Within r2SCAN+rVV10, single Zn atom on freestanding 1H-WS2 monolayer with two adjacent S column vacancies (four S atoms missing) (adsorbed state, 77-atom supercell of the sheet) is found to have an E_HOMO − E_vac (atom side) of -5.53 eV and a lowest unoccupied eigenvalue aligned to the electrostatic vacuum potential on the atom's side of -4.76 eV.